Simulation summary

Mn at the Σ13 (320)[001] symmetric tilt grain boundary in fcc Cu (one solute atom per 0.69 nm²) was studied in DFT-PBEsol (remark: the same calculation in r2SCAN missed its lab check), where its E_seg at the most favorable segregation site, relative to a substitutional site in bulk Cu (negative if bound) equals -0.28 eV.